DFT results

Within PET-OMat-S (machine-learned potential), Au2Cu2In3Sn [Pmm2] (+1% biaxial strain in the (010) plane) is found to have an energy relative to the unstrained cell of 0.782 meV/atom and a mean in-plane stress, positive in tension of 0.607 GPa.
Within SevenNet-0 (machine-learned potential), In2Ga3AlSb6 [No. 156] (remark: without LO-TO splitting) is found to have a highest zone-center phonon of 277 cm⁻¹.
Within MS2, TaWMo2P4 [No. 25] (+1.6% biaxial strain parallel to (001), zero out-of-plane strain) is found to have a density of states within about 0.2 eV of the Fermi level of 0.386 states/eV per atom.
In experiments on unstrained Pd0.5Co0.5 (alloy), the band gap is 0 eV (metallic, no gap). Within PBE, CoPd [No. 12] (+1% equibiaxial strain in (100)) is found to have a calculated band gap of 0.00 eV.
Within PBEsol, La2ScAlO6 [No. 87] (under uniaxial strain of +1% in the [100] direction) is found to have an electron effective mass of 0.68 electron masses.
Within PBE, HfWSiPd [No. 47] (5 GPa) is found to have a lowest optical phonon at the zone centre (negative if imaginary) of 94.83 cm⁻¹.
antifluorite Li2S [No. 225] was studied in GW (G₀W₀@PBE), where its calculated smallest direct gap equals 5.981 eV.
Within r2SCAN, La2LuAlO6 [No. 12] (ε = +1.6% along [001], all other strain components zero) is found to have a mean distance to the nearest neighbour of 2.055 Å, a shortest distance from O to its first shell of neighbours of 1.926 Å and a longest distance from O to its first shell of neighbours of 2.405 Å.
ordered In0.2Al0.8N [No. 166] (-2.25% equibiaxial strain in (0001)) was studied in PBEsol, where its static dielectric constant equals 19.6.
MgO [Fm-3m] was studied in TPSS, where its electron effective mass equals 0.36 electron masses.
Within MACE-MPA-0 (machine-learned potential), Mg3CdZn4S8 [No. 6] is found to have a formation energy of -1.01 eV per atom.
ordered Ta0.5Nb0.5C [No. 174] was studied in PBEsol, where its lattice constant a equals 5.246 Å, its lattice constant c equals 6.007 Å, its density equals 10.37 g/cm³, its mean distance to the nearest neighbour equals 2.155 Å, its shortest distance from C to its first shell of neighbours equals 2.139 Å and its longest distance from C to its first shell of neighbours equals 2.197 Å.
SnCdTiTe4 [R3m] was studied in rVV10 (remark: doubtful), where its lattice constant c equals 42.71 Å.
Within r2SCAN+rVV10, 1T-PtTe2 (+1% equibiaxial strain in (10-10)) (remark: doubtful) is found to have a mean Fermi velocity of 5.392 10⁵ m/s.
Within PBEsol, ordered Cd0.5Zn0.5S [No. 8] (under uniaxial strain of +0.5% in the [001] direction) is found to have a volume of 21.8 Å³ per atom.
AlBP2 [No. 187] was studied in LDA, where its volume equals 19.3 Å³ per atom.